Simulation summary

Crystal	Symmetry	measured	Theory	Remark	net spin moment [μB per atom]
TaCl3	C2/m, #12	-	optB88-vdW	-	0.00
A15 GaV3	Pm-3n, #223	-	r2SCAN+D3	in its own antiferromagnetic order	0.00
C15 Mo2Zr	-	-	B3LYP	-	0.05
La3Se4	I-43d, #220	-	r2SCAN+D4	-	0.00
Tl2CeP2S7	P21/c	-	r2SCANh	-	0.08
hauerite (MnS2)	Pa-3, #205	-	revPBE+D3	D3 may have made this false; in its own antiferromagnetic order	0.00
MnP-type CrAs	-	CrAs (zincblende, F-43m): saturation moment per atom 1.5 μB (film, 300 K, epitaxial on GaAs(001), field in plane, SQUID magnetometry)	r2SCAN+D4	in its own antiferromagnetic order	0.00
Ni3TeO6	R3, #146	-	GGA-PBEsol	-	0.20
rock-salt EuSe	Fm-3m, #225	saturation moment per atom 3.38 μB	AM05	-	3.48
Heusler Rh2MnGe	Fm-3m	saturation moment per atom 1.07 μB (L21, spontaneous magnetisation at 4.2 or 5 K)	OFR2	in its own antiferromagnetic order	0.00
orthorhombic CuGeO3	Pmma	-	GGA-PBEsol	in its own antiferromagnetic order	0.00
TiOCl	Pmmn, #59	-	vdW-DF3-opt2	-	0.00